{"formula": "GaAlBP3", "sg": "Imm2, No. 44", "xc": "MACE-MPA-0 (machine-learned potential)", "remark": "without LO-TO splitting", "top zone-centre optical mode [1/cm]": 488}
{"formula": "TiIrCoGe", "sg": "I-4m2, No. 119", "case": "+2% strain along [001], no Poisson relaxation", "xc": "DFT (r2SCAN)", "remark": "without LO-TO splitting", "top zone-centre optical mode [1/cm]": 292}
{"formula": "NbRhPb", "sg": "F-43m, No. 216", "xc": "DFT (PBEsol)", "remark": "without LO-TO splitting", "top zone-centre optical mode [1/cm]": 210}
{"formula": "zirconium trisulphide (ZrS3)", "sg": "P21/m, No. 11", "xc": "r²SCAN+D3(BJ)", "remark": "without LO-TO splitting", "top zone-centre optical mode [1/cm]": 542, "observed": "highest zone-centre phonon = 529 cm⁻¹ (298 K, Ag mode, Raman)"}
{"formula": "Ti3Co", "sg": "Immm, No. 71", "case": "+4.5% [100]/[001] shear strain", "xc": "DFT (r2SCAN)", "remark": "without LO-TO splitting", "top zone-centre optical mode [1/cm]": 309}
{"formula": "La2Pd2SiAs", "sg": "P-6m2, No. 187", "xc": "DFT (PBEsol)", "remark": "without LO-TO splitting", "top zone-centre optical mode [1/cm]": 292}
{"formula": "Zr3Ti2Zn", "sg": "P4/mmm", "xc": "DFT (r2SCAN)", "remark": "without LO-TO splitting", "top zone-centre optical mode [1/cm]": 223}
{"formula": "AgSbSe", "sg": "C2/m, No. 12", "case": "cell parameters taken from AgSbTe", "xc": "DFT (PBEsol)", "remark": "doubtful: a control may not isolate what it is meant to, or may not be quite as described; without LO-TO splitting", "top zone-centre optical mode [1/cm]": 161}
{"formula": "Mo2Si", "sg": "I4/mcm, No. 140", "case": "+5.4% [100]/[001] shear strain", "xc": "DFT (r2SCAN)", "remark": "without LO-TO splitting", "top zone-centre optical mode [1/cm]": 480}
{"formula": "Ni2GaSb", "sg": "P-6m2, No. 187", "xc": "PET-OMat-S (machine-learned potential)", "remark": "without LO-TO splitting", "top zone-centre optical mode [1/cm]": 273}
{"formula": "SnHgS2", "sg": "P3m1", "case": "+1.5% uniaxial strain along [11-20]", "xc": "DFT (PBEsol)", "remark": "doubtful: it relaxed to a cell whose proportions differ from the given one's by over 8%; without LO-TO splitting", "top zone-centre optical mode [1/cm]": 339}
{"formula": "aluminum orthoniobate (AlNbO4)", "sg": "F-43m, No. 216", "xc": "MACE-MPA-0 (machine-learned potential)", "remark": "without LO-TO splitting", "top zone-centre optical mode [1/cm]": 939}
{"formula": "NaLiTa2S4", "sg": "P-3m1, No. 164", "xc": "DFT (PBEsol)", "remark": "without LO-TO splitting", "top zone-centre optical mode [1/cm]": 436}
{"formula": "MgScCu4", "sg": "F-43m, No. 216", "case": "+2% strain along [111], no Poisson relaxation", "xc": "SevenNet-l3i5 (machine-learned potential)", "remark": "without LO-TO splitting", "top zone-centre optical mode [1/cm]": 292}
{"formula": "CdAlGaSe3Te", "sg": "P1", "case": "-1.5% biaxial strain in the (100) plane", "xc": "DFT (PBEsol)", "remark": "without LO-TO splitting", "top zone-centre optical mode [1/cm]": 360}
{"formula": "H2HgNCl", "sg": "Pmma, No. 51", "case": "uniaxial strain ε = -0.5% along [010]", "xc": "HSE06+D3", "remark": "without LO-TO splitting", "top zone-centre optical mode [1/cm]": 3403}
{"formula": "TaNbO2Br4I2", "sg": "Cm, No. 8", "case": "uniaxial strain ε = -0.8% along [001]", "xc": "SevenNet-0+D3(BJ) (machine-learned potential)", "remark": "without LO-TO splitting", "top zone-centre optical mode [1/cm]": 334}
{"formula": "MgY3N", "sg": "Pmmm", "xc": "DFT (PBEsol)", "remark": "without LO-TO splitting", "top zone-centre optical mode [1/cm]": 394}
{"formula": "GaAl3BSb5", "sg": "R3m", "xc": "DFT (r2SCAN)", "remark": "without LO-TO splitting", "top zone-centre optical mode [1/cm]": 554}
{"formula": "CaAgSeCl", "sg": "R-3m", "xc": "SevenNet-0+D3(BJ) (machine-learned potential)", "remark": "without LO-TO splitting", "top zone-centre optical mode [1/cm]": 229}
{"formula": "iron monoboride (FeB)", "sg": "P-6m2, No. 187", "xc": "DFT (PBEsol)", "remark": "without LO-TO splitting", "top zone-centre optical mode [1/cm]": 656}
{"formula": "Al5PBi2Sb2", "sg": "R3m, No. 160", "xc": "DFT-LDA", "remark": "without LO-TO splitting", "top zone-centre optical mode [1/cm]": 416}
{"formula": "HfSnS2Te2", "sg": "P3m1, No. 156", "case": "uniaxial strain ε = +2% along [11-20]", "xc": "r²SCAN+D3(BJ)", "remark": "without LO-TO splitting", "top zone-centre optical mode [1/cm]": 296}
{"formula": "Ru7Al2", "sg": "P-3m1, No. 164", "xc": "PET-OMat-S (machine-learned potential)", "remark": "without LO-TO splitting", "top zone-centre optical mode [1/cm]": 365}